* rhombohedral MgGa2Se2S2 [R-3m], v_Mg: DD-RSH-CAM (+2/0) thermodynamic transition level above the valence band edge 0.96 eV
* Ag3In–ZnO(000-1) interface: r2SCAN with HSE06 band edges (remark: this method failed its lab check) n-SBH 0.43 eV, p-SBH 2.07 eV
* magnetoplumbite-type SrGa12O19, hole carriers: DFT-HSE06 maximum power factor per unit relaxation time (PF/τ) at 300 K 14 ×10¹⁰ W/(m K² s), maximum power factor per unit relaxation time (PF/τ) at 600 K 20 ×10¹⁰ W/(m K² s), maximum power factor per unit relaxation time (PF/τ) at 900 K 20 ×10¹⁰ W/(m K² s)
* tetragonal Cu2InBSe4 [I-4]: DFT-r2SCAN polaronic hole mass 1.1 mₑ
* monoclinic La-Co-Pt compound La4CoPt [C2/c]: DFT-r2SCAN Vzz at the Pt nucleus 4.25 ×10²¹ V/m², ηQ(Pt) 0.08
* orthorhombic Ca-Ga compound Ca3Ga5 [Cmcm]: r2SCAN + spin-orbit coupling (remark: The undoped crystal's own electrons and holes change the coefficient by 10 μV/K or more up to 10²¹ per cm³ at 300 K, up to 10²¹ at 600 K and up to 10²¹ at 900 K, and the second set's often at heavier doping and lower temperature too. Those values hang on the overlap, and on giving electrons and holes the same relaxation time. r2SCAN can close a real gap. HSE06 gives these bands no gap) thermopower S (undoped, b direction, 300 K) 2 uV/K
* Ba2AuSi [R3m]: r2SCAN+rVV10 magnetic moment 0.00 μB per atom
* trigonal CaTiTeO6 [P312], Nb_Ti, under the most favorable growth conditions for the defect: r2SCAN with HSE06 band edges formation energy for EF in the middle of the band gap 0.01 eV
* trigonal silver magnesium manganese chloride (AgMgMnCl6) [P-31c]: DFT-HSE06 magnitude of the largest Mn magnetic moment within atomic spheres 4.16 Bohr magnetons
* monolayer InSe supported on Rh(110): r2SCAN+rVV10 (remark: the sheet didn't stay whole) E_vac(with sheet) − E_vac(without sheet) 0.333 eV
* hexagonal CeHBrCl [P6_3mc]: DFT-HSE06 computed Eg (monolayer) 4.24 eV
* Co(CO3)(O2) [P1]: r2SCAN+U+rVV10 Co 3d orbital occupancy per atom 7.2, occupied Co 3d band center relative to the valence band maximum -2.60 eV, C 2p orbital occupancy per atom 1.4, occupied C 2p band center relative to the valence band maximum -6.50 eV, O 2p orbital occupancy per atom 4.4, occupied O 2p band center relative to the valence band maximum -4.39 eV
* tetragonal Be2GeSiAs4 [I-4], Fe_Ge: DFT-HSE06 (-1/-2) thermodynamic transition level above the valence band edge 1.05 eV, (-1/-2) thermodynamic transition level below the conduction band edge 0.21 eV
* triclinic Ba2Se3S [P1], hole carriers: r2SCAN + spin-orbit coupling (remark: The undoped crystal's own electrons and holes change the coefficient by 10 μV/K or more up to 10¹⁹ per cm³ at 900 K, and the second set's often at heavier doping and lower temperature too. Those values, of which some even have their sign reversed, hang on the gap, and on giving electrons and holes the same relaxation time. r2SCAN usually makes a gap too narrow. HSE06 gives these bands a gap of 1.67 eV) Seebeck coefficient α for a doping density of 1e+18/cm³ at 900 K -27 uV/K
* amorphous Al26.4La10.3Si2.8O60.6: r2SCAN+U with HSE06's shift (remark: a learned potential made the glass) computed optical band gap (Tauc) 5.964 eV, refractive index at a wavelength of 633 nm 1.763
* orthorhombic Tm3B5O12 [Pmna], Tm_i, under the most favorable growth conditions for the defect: r2SCAN with HSE06 band edges formation energy at the VBM for charge state +2 -1.35 eV